Computed values

HSE gives a substitutional zinc dopant neighboring a substitutional aluminum dopant in Si (spin magnetic moments of 1 and 0 μB in charge states 0 and -1, respectively) (remark: such values missed their lab check) a free-to-bound emission linewidth at 0 K (electron capture in charge state 0) of 0.11 eV and a free-to-bound emission linewidth at 0 K (hole capture in charge state -1) of 0.05 eV.
r²SCAN predicts that C on O's site in monoclinic ZrO2 [P21/c] (on the O site with 3 Zr neighbours at a mean 2.09 Å, net spin 2 μB at charge +2 and 1 μB at charge +1, in a metastable form at charge +1) (remark: one charge is never the lowest (negative U); the spin is unsure; the host also self-traps holes; such values missed their lab check) has a free-to-bound emission linewidth at 0 K (hole capture in charge state +1) of 0.52 eV.
HISS predicts that a gold substitutional on gallium in beta-Ga2O3 [C2/m, #12] (Ga site, CN = 6 (O), d_avg = 2.00 Å, M = 0 μB (q = 0), 1 μB (q = -1)) (remark: the host also self-traps holes; such values missed their lab check) has a free-to-bound emission linewidth at 0 K (hole capture in charge state -1) of 0.59 eV.
HSE gives a hydrogen interstitial neighboring a titanium substitutional on hafnium in m-HfO2 (net spin moment: 1 μB for charge 0, 0 μB for charge -1, metastable defect configuration for charge 0) (remark: one charge is never the lowest (negative U); a lower electronic state was found; one vibration describes it poorly; the host also self-traps holes; such values missed their lab check) a free-to-bound emission linewidth at 0 K (hole capture in charge state -1) of 0.54 eV.
HISS predicts that Ir on Ti's site in rutile TiO2 [P42/mnm] (net spin 0 μB at charge -1 and 1 μB at charge -2) (remark: depends on the cell's size; the host also self-traps holes; such values missed their lab check) has a free-to-bound emission linewidth at 0 K (hole capture in charge state -2) of 0.62 eV.
r²SCAN predicts that a sodium substitutional on aluminum in alpha-Al2O3 [R-3c, #167] (spin magnetic moments of 1 and 0 μB in charge states -1 and -2, respectively) (remark: less sure for a partly filled level; such values missed their lab check) has a free-to-bound emission linewidth at 0 K (electron capture in charge state -1) of 0.59 eV.
HSE gives a ruthenium interstitial in 4H-SiC (spin magnetic moments of 0 and 1 μB in charge states +2 and +1, respectively) (remark: such values missed their lab check) a free-to-bound emission linewidth at 0 K (hole capture in charge state +1) of 0.41 eV.
HISS predicts that Ga on Al's site next to a vacancy of N in wurtzite AlN [P63mc] (net spin 0 μB at charge +3 and 1 μB at charge +2) (remark: such values missed their lab check) has a free-to-bound emission linewidth at 0 K (electron capture in charge state +3) of 0.55 eV.